{"formula": "cubic MnW₃", "sg": "Pm3̄n, cubic", "xc": "DFT-PBE", "remark": "doubtful", "formation enthalpy [eV per atom]": 0.1}
{"formula": "orthorhombic Li₂GeS₃", "sg": "Cmc2₁, orthorhombic", "xc": "MACE-MPA-0+D3(BJ) (machine-learned potential)", "formation enthalpy [eV per atom]": -1.0}